Computed values

Within HSE06, fluorine substituting for oxygen in amorphous indium gallium zinc oxide (In:Ga:Zn = 5:1:3) (n-type limit (E_F at the CBM), chemical potentials set by ½F2 and ½O2, original first shell of the O site: Zn at 2.06 Å, In at 2.09, 2.12 and 2.46 Å) (remark: a learned potential made the glass; not checked against measurements; one site in one model; in a larger cell the conduction band may take its electrons) is found to have an energy of formation for charge state -1 of 0.39 eV.

Within r²SCAN, an O atom (bonded to 2 In and 1 Ga; 3.93 Å from the defect) at interstitial H (charge -1; as H on metal; nearest metals Ga at 1.6 Å, Zn at 2.0 Å, Ga at 2.6 Å, Zn at 3.1 Å and In at 3.2 Å) in low-density amorphous InGaZnO4 (5.53 g/cm³) (remark: not checked against measurements; a learned potential made the glass; usually not the lowest form at this charge; without the cell's charged background, about 0.2 eV higher per unit of positive charge; with the core hole its sign may differ) is found to have an initial-state O 1s binding energy relative to the average for oxygen in the defect-free film of -0.43 eV and an initial-state O 1s core-level shift (CLS) from the same atom's binding energy in the pristine structure of -0.14 eV.